Simulation summary

SevenNet-l3i5 (machine-learned potential) run on chalcopyrite CuGaSe2, (110) facet, 4.0 Å thin film finished: surface energy = 0.27 J/m2
r²SCAN+D3(BJ) run on CdSbS2Br (C2/m, No. 12), (010) facet, 5.9 Å thin film (remark: doubtful: it includes the strain energy of another functional's geometry) finished: surface energy = 0.66 J/m2
PET-OMAD-S (machine-learned potential) run on orthorhombic MgSiN2 (Pna21, No. 33), (010) facet, 16.2 Å thin film finished: surface energy = 2.08 J/m2
PET-OMat-S (machine-learned potential) run on ordered MgSn0.5Si0.5N2 (I-4, No. 82), (100) facet, 7.1 Å thin film finished: surface energy = 2.65 J/m2
MACE-MPA-0 (machine-learned potential) run on GeSiO4 (Cmmm), (010) surface, 15.3 Å film finished: surface energy = 1.01 J/m2
DFT-PBEsol run on IrRh5 (C2/m), (100) surface, 13.3 Å film (remark: doubtful: it includes the strain energy of another functional's geometry) finished: surface energy = 2.44 J/m2
LDA (VWN) run on CsCl-type LiAg, (110) facet, 8.8 Å thin film (remark: doubtful: it includes the strain energy of another functional's geometry) finished: surface energy = 0.83 J/m2
DFT-PBEsol run on W2MoGe2Si4 (Fmm2, No. 42), (100) facet, 6.9 Å thin film finished: surface energy = 2.29 J/m2